PBEsol predicts that monoclinic (P21/c) ZrO2 with La on 6.25% of the cation sites, Ge on 3.12% of the cation sites and compensating vacancies on 1.56% of the O sites (stress-free, one quasi-random Zr29La2GeO63 cell) has a mean static dielectric constant at fixed strain of 21.4, a smallest eigenvalue of the static εr tensor at zero strain change of 17.8, an intermediate principal low-frequency dielectric constant at constant strain, ionic plus electronic of 22.1 and a largest principal static relative permittivity ε^S of 24.2. r2SCAN on r2SCAN+rVV10 geometries predicts that a C atom (in C6H20HfLaN3O2; bonded to 3 H, N and La) of the adsorbed product of the step La-O-H* + Hf(NMe2)4 → La-O-Hf(NMe2)3* + HNMe2 (earlier: LaCp3 binds at O-H and loses Cp as CpH, then H2O replaces the grafted group's Cp with OH, releasing CpH (twice)) on α-cristobalite SiO₂(101) surface with 4.9 single silanol groups per nm² (θ = 0.61 nm⁻²) (remark: the product may have lower forms) has a Q_Bader of C (ground state) of 0.31 e. ωB97X-D3(BJ) predicts that the product complex for the gas-phase ligand-exchange reaction TiBr₄ + AlCl₃ → TiBr₃Cl + AlBrCl₂ (singlet state) has a d(Ti–Br) for the bond broken by the reaction of 4.53 Å, a Mayer bond order of the Ti–Br bond broken in the reaction of 0.00, a d(Al–Cl) for the bond broken by the reaction of 2.22 Å, a Mayer bond order of the Al–Cl bond broken in the reaction of 0.73, a distance between the Ti and Cl atoms that become bonded in the reaction of 2.46 Å and a titanium-chlorine bond order from Mayer analysis for the bond that the reaction forms of 0.63. r2SCAN gives the Σ31 (51-60) twin boundary in WC-type TaN (remark: a lower structure may exist) a r_min(N–N) of 2.57 Å, a min. N–Ta distance, d_min of 1.98 Å and a r_min(Ta–Ta) of 2.78 Å.